| Formula | Space group | System | Theory | Remark | Theoretical band gap [eV] |
|---|---|---|---|---|---|
| orthorhombic Fe5Co6In | Immm, no. 71 | (001) biaxial strain, ε = +1.6% | DFT-HSE06 | - | 0.0 |
| hexagonal TiMnAs | P-62m, no. 189 | uud state | DFT-r2SCAN | - | 0.0 |
| tetragonal HgCoC4N4Se4 | I-4, no. 82 | (001) biaxial strain, ε = -1.6% | HISS | doubtful: the k-points may have missed a band edge, or a crossing of bands | 3.8 |
| monoclinic C4H12CuN2O4 | P21/c, no. 14 | at 0.5 GPa | HSE06+D3 | - | 3.9 |